We ran r2SCAN with semicore states on an O atom (bonded to 2 In and 1 Zn at 1.90 to 2.09 Å) in a-InGaZnO4 (low density, 5.53 g/cc) (melt-quench model no. 4, without defects) (remark: such values missed their lab check; a learned potential made the glass) and found that its quadrupole coupling C_Q of ¹⁷O is 2.56 MHz.